Computed values

[optB88-vdW] Ge4N4SO in #8 (remark: doubtful: it includes the strain energy of another functional's geometry): mixing enthalpy with respect to Cmc21 Ge2N2O and Cmc21 Ge2N2S = 5.226 meV atom⁻¹